First-principles data

Within MACE-MPA-0 (machine-learned potential), Sc2InAl2N5 (Imm2) is found to have a lowest optical phonon frequency at Γ (imaginary shown as negative) of -181.9 1/cm.
intermetallic ZrTi2Fe3 (P4/mmm) was studied in DFT (PBEsol), where its lowest optical phonon frequency at Γ (imaginary shown as negative) equals 98.08 1/cm.
Ga2AlBAs4 (R3m) was studied in DFT (PBEsol), where its lowest optical phonon frequency at Γ (imaginary shown as negative) equals 51.53 1/cm.
VW4Si10 (vanadium tungsten silicide) (Fmmm) was studied in DFT (PBEsol), where its lowest optical phonon frequency at Γ (imaginary shown as negative) equals 91.13 1/cm.
intermetallic Rh4Cu (I4/m) was studied in MACE-MPA-0 (machine-learned potential), where its lowest optical phonon frequency at Γ (imaginary shown as negative) equals 127.0 1/cm.
Sr2SnI6 (strontium tin iodide) (C2/m) was studied in rVV10, where its lowest optical phonon frequency at Γ (imaginary shown as negative) equals 18.32 1/cm.
RhCo (P4/mmm) was studied in BEEF-vdW, where its lowest optical phonon frequency at Γ (imaginary shown as negative) equals 157.7 1/cm.
Ti5Ru6Sb (titanium ruthenium antimonide) (Immm) was studied in SevenNet-l3i5 (machine-learned potential), where its lowest optical phonon frequency at Γ (imaginary shown as negative) equals 86.88 1/cm.
Within PET-OMAD-S+D3(BJ) (machine-learned potential), ordered GaTe0.375Se0.625 (Cm) is found to have a lowest optical phonon frequency at Γ (imaginary shown as negative) of 39.62 1/cm.
intermetallic TiRhCu2 (I4/mmm) was studied in DFT (PBEsol), where its lowest optical phonon frequency at Γ (imaginary shown as negative) equals 163.2 1/cm.
intermetallic CaCu4Zn2 (I4/mmm) was studied in DFT (PBEsol), where its lowest optical phonon frequency at Γ (imaginary shown as negative) equals 97.81 1/cm.
TiNbCAs (P-6m2) was studied in DFT (PBEsol), where its lowest optical phonon frequency at Γ (imaginary shown as negative) equals 130.9 1/cm.
intermetallic Ti2PtAl3 (Cmmm) was studied in DFT (PBEsol), where its lowest optical phonon frequency at Γ (imaginary shown as negative) equals 111.5 1/cm.
Within MACE-MPA-0 (machine-learned potential), intermetallic Pd8Al (I4/mmm) is found to have a lowest optical phonon frequency at Γ (imaginary shown as negative) of 91.85 1/cm.
Within PET-OMat-S (machine-learned potential), intermetallic BaY2Ag3 (P4/mmm) is found to have a lowest optical phonon frequency at Γ (imaginary shown as negative) of 44.41 1/cm.
ScBi3Se6 (scandium bismuth selenide) (P21/m) was studied in DFT (PBEsol), where its lowest optical phonon frequency at Γ (imaginary shown as negative) equals 17.37 1/cm.
Pd2Si (P4/nmm) was studied in SevenNet-l3i5 (machine-learned potential), where its lowest optical phonon frequency at Γ (imaginary shown as negative) equals 66.75 1/cm.
Within DFT (PBEsol), intermetallic Y3Ni2AuIn3 (P-62m) is found to have a lowest optical phonon frequency at Γ (imaginary shown as negative) of 78.16 1/cm.
Within MACE-MPA-0 (machine-learned potential), Nb4CrN5 (niobium chromium nitride) (I4/m) is found to have a lowest optical phonon frequency at Γ (imaginary shown as negative) of 48.27 1/cm.
MgCo5Ga4 (P4/mmm) was studied in DFT (PBEsol), where its lowest optical phonon frequency at Γ (imaginary shown as negative) equals 79.90 1/cm.
Within r2SCAN meta-GGA, intermetallic MnCo2Ga3 (P4/mmm) is found to have a lowest optical phonon frequency at Γ (imaginary shown as negative) of 109.3 1/cm.
Fe4PtNi3 (R3m) was studied in PET-OMat-S (machine-learned potential), where its lowest optical phonon frequency at Γ (imaginary shown as negative) equals 37.20 1/cm.
intermetallic TiNbV (P4/nmm) was studied in DFT (PBEsol), where its lowest optical phonon frequency at Γ (imaginary shown as negative) equals 71.84 1/cm.
Within DFT (PBEsol), intermetallic NbCoNiAl (F-43m) is found to have a lowest optical phonon frequency at Γ (imaginary shown as negative) of 109.9 1/cm.